Simulation summary

We ran r2SCAN on the (011) surface of Al2Cu6Si in Immm, No. 71 and found that its surface energy per unit area is 1.29 J m-2. We ran r2SCAN on the (210) surface of HfO4Pb2 in Pbam, No. 55 and found that its surface energy per unit area is 0.37 J m-2.